First-principles data

evGW0@PBEsol run on rhombohedral AsCdGaS (space group R3m) finished: computed band-gap energy = 1.41 eV
DFT (r2SCAN) run on orthorhombic AuCu2GeLa4 (space group Pmm2) finished: mean atomic volume = 26.4 Å³/atom
SCAN run on tetragonal AuCaGa2Pd (space group I-4m2) finished: computed band-gap energy = 0.00 eV
DFT (r2SCAN) run on Cs2TlInI4 (space group P2/m) finished: mean atomic volume = 50.7 Å³/atom
SevenNet-l3i5 (machine-learned potential) run on orthorhombic C2Si2Ti3V (space group Pmm2) (remark: without LO-TO splitting) finished: ω_max(Γ) = 750 cm^-1
optB88-vdW run on cubic Cu3S4Sb (space group P-43m), +2.4% uniaxial strain along [111], other dimensions held finished: computed band-gap energy = 0.00 eV [measured: unstrained Cu3S4Sb (famatinite, I-42m): band gap 0.74 eV (298 K)]
HSE06+BSE run on monoclinic O3SSi2 (space group C2) finished: E_b (lowest direct exciton) = 1.212 eV, energy of the first bright exciton = 5.178 eV, n at 589 nm including e–h interaction = 1.794
r²SCAN+D4 run on rhombohedral Ca4ClIN2 (space group R-3m), -2.4% biaxial strain in the (11-20) plane finished: mean atomic volume = 19.9 Å³/atom
HSE12s run on orthorhombic Al2Co3InIr3Sc3 (space group Imm2) finished: mean atomic volume = 14.5 Å³/atom
DFT (r2SCAN) run on Cd2SnGeAs4 (space group I-42m) (remark: without LO-TO splitting) finished: ω_max(Γ) = 261 cm^-1
DFT (r2SCAN) run on monoclinic Ga2PtRh3 (space group P2/m), +2% biaxial strain in the (001) plane finished: lowest zone-centre optic mode frequency (negative when imaginary) = 63.84 cm^-1
optB88-vdW run on CdPbBr6 (space group R-3) finished: mean atomic volume = 31.0 Å³/atom
DFT (r2SCAN) run on tetragonal CsKLi2S2 (space group P4mm) finished: crystal density = 2.829 g/cm3, average nearest-neighbor distance = 2.779 Å, lattice parameter a = 4.360 Å, length of lattice vector c = 7.721 Å, mean bond length between the Cs site and its 14 nearest neighbours = 3.707 Å
MS2 run on AuAsO4 (space group C2/c) finished: computed minimum vertical band gap = 2.491 eV
DFT (LDA) run on tetragonal Al3HfIr4 (space group P4/mmm) finished: mean atomic volume = 14.1 Å³/atom
hybrid DFT (HSE06) run on monoclinic Pd5Sn (space group C2/m) finished: N(E) within ~0.2 eV of E_F = 0.348 states/eV per atom